Computed values

PBEsol run on Σ41 (443)[1-10] symmetric tilt grain boundary in fcc Al (remark: the same calculation in r2SCAN missed its lab check) finished: grain-boundary energy, γ_GB = 0.422 J m-2
PBEsol (partly with r²SCAN force constants) + T-matrix and Boltzmann transport run on Si, substitutional Al impurity, charge state -1, free-carrier scattering neglected (remark: the same calculation in r2SCAN missed its lab check on dopants that give free carriers) finished: lattice thermal conductivity at 300 K for a defect concentration of 1 × 10¹⁷ cm⁻³ = 131 W m⁻¹ K⁻¹, lattice thermal conductivity at 300 K for a defect concentration of 1 × 10¹⁸ cm⁻³ = 131 W m⁻¹ K⁻¹, phonon contribution to the thermal conductivity at 300 K with 1 × 10¹⁹ defects per cm³ = 127 W m⁻¹ K⁻¹, lattice heat conductivity for 1 × 10²⁰ defects per cubic centimetre at 300 K = 108 W m⁻¹ K⁻¹, lattice thermal conductivity at 300 K for a defect concentration of 1 × 10²¹ cm⁻³ = 67.3 W m⁻¹ K⁻¹
r²SCAN run on InGaZnO4 with an amorphous structure, Ga atom (neighbours O at 1.79, 1.85 and 1.89 Å; H at 1.61 Å; nearest metal Ga at 2.99 Å; 1.61 Å from the defect) at an O vacancy holding one H (charge +1; as H on metal; the missing O was bonded to 1 In, 1 Ga and 2 Zn; nearest metals Ga at 1.9 Å, Zn at 2.3 Å, Zn at 2.4 Å, In at 2.5 Å and Zn at 3.2 Å) (remark: not checked against measurements; a learned potential made the glass; without the cell's charged background, about 0.2 eV higher per unit of positive charge; with the core hole its sign may differ) finished: Ga 1s binding energy shift in the initial-state approximation, relative to the Ga mean in the pristine film = 0.12 eV, Ga 1s binding energy shift without final-state effects, relative to the same atom in the absence of the defect = 0.23 eV
r²SCAN run on Ga2O3 with an amorphous structure, O atom (bonded to 4 Ga; 3.06 Å from the defect) at an O vacancy (charge 0; the missing O was bonded to 3 Ga; nearest metals Ga at 1.5 Å, Ga at 1.6 Å, Ga at 2.5 Å, Ga at 3.3 Å and Ga at 3.3 Å) (remark: not checked against measurements; a learned potential made the glass; with the core hole its sign may differ) finished: O 1s binding energy shift in the initial-state approximation, relative to the O mean in the pristine film = 0.20 eV, O 1s binding energy shift without final-state effects, relative to the same atom in the absence of the defect = -0.21 eV
a collision-limit estimate on PBE0-D3(BJ) run on gas-phase reaction [InMe2(NEtMe)]2 → 2 InMe2(NEtMe) (remark: not checked against measurements) finished: upper bound on log10(k∞/s⁻¹) at 200 °C = -0.3, upper bound on log10(k∞/s⁻¹) at 300 °C = 3.3, upper bound on log10(k∞/s⁻¹) at 400 °C = 5.9
r²SCAN+rVV10 run on In3AlAs4 (space group P-43m), Ru replacing In, chemically ordered alloy (remark: the spin is unsure) finished: number of unpaired spins in charge state +1 = 0.0, number of unpaired spins in charge state 0 = 1
DD-PBE0 on HSE06 geometries run on beta-Si3N4, P replacing Si adjacent to P replacing Si, charge -1, spin 1/2, about C1 symmetry, nucleus: P with 2 N at 1.73 to 1.76 Å, part of the defect and with the most spin (remark: this charge is never the stable one) finished: Voronoi spin population of the atom = 0.577 electrons
r²SCAN run on wurtzite ZnO (space group P63mc), Ag on Zn's site, net spin 1 μB at charge 0 and 0 μB at charge -1 (remark: from an extrapolated curve; such barriers missed their lab check, and real ones can be far lower) finished: Marcus electron-capture barrier, q = 0 = 0.03 eV, classical thermal barrier for hole capture from the 1D configuration-coordinate model, starting charge state -1 = 0.00 eV, Marcus-theory energy barrier to hole capture, initial charge -1 = 0.00 eV
ωB97M-V//ωB97X-D3(BJ) run on gaseous SeEtF, name: ethylfluoroselenium finished: Se 4p component of the MO hosting the attached electron after geometry relaxation of the anion = 73 %, F 2p component of the MO hosting the attached electron after geometry relaxation of the anion = 20 %, √⟨r²⟩ of the excess-electron orbital at the anion's equilibrium structure = 1.8 Å
optB88-vdW//rev-vdW-DF2 run on N-covered Ru(0001) surface (atomic N adlayer), simulation cell of 1.02 nm² in the surface plane finished: average formation energy per adsorbate with respect to N2 gas, 13.8 adsorbates/nm² = 0.04 eV, average formation energy per adsorbate with respect to N2 gas, 15.7 adsorbates/nm² = 0.27 eV
rev-vdW-DF2 run on the reaction N2* → 2 N* on Rh(111) precovered with 11.9 F per nm², 1.01 nm² cell (remark: the layer rearranges into a higher form than its reference, and a lower one may exist) finished: d(N–N) at the saddle point for the bond being cleaved = 1.84 Å, magnitude of the imaginary frequency at the transition state in the rigid-slab approximation = 492 cm-1, net Bader charge of the adsorbate at the transition state = -0.77 e, ZPE correction to E_a,fwd = -0.07 eV
LDA run on wurtzite AlN co-doped with Mg (12.5% of cation sites) and Ge (12.5% of cation sites), unstressed single-domain crystal, disorder represented by a single Al36Mg6Ge6N48 quasirandom cell (remark: the same calculation in r2SCAN+rVV10 missed its lab check) finished: piezoelectric charge constant d33 = 6.2 pm/V, piezoelectric charge constant d31 = -2.6 pm/V, piezoelectric charge constant d15 = -3.6 pm/V, d33,f of a substrate-clamped film along the c axis = 4.55 pm/V